HSE06 run on Al4CS4 (space group Cmc21) finished: volume = 19.8 A^3/atom
PBEsol run on monoclinic BaBi₂S₂O₄ (space group C2) finished: electron effective mass = 0.30 m0
PET-MAD-S 1.6 (machine-learned potential) run on tetragonal CsAgI₂ (space group P4/nmm) finished: volume = 43.0 A^3/atom
r2SCAN run on Ti3Mn (space group Immm), at 6 GPa finished: D(E) averaged from about 0.2 eV below to about 0.2 eV above E_F = 0.724 states/eV per atom, average electron speed at the Fermi level = 3.131 10⁵ m/s
HSE03 run on tetragonal CdMg₂S₃ (space group I4̄m2) finished: calculated band gap E_g = 3.35 eV
r2SCAN run on MgTe (space group P3m1) (remark: without LO-TO splitting) finished: highest-frequency Γ mode without LO–TO splitting = 283 1/cm
HSE06 run on tetragonal YPt₂Li (space group I4/mmm) finished: calculated band gap E_g = 0.00 eV
HSE06 run on trigonal NbWIrO₉ (space group P3m1) finished: volume = 13.6 A^3/atom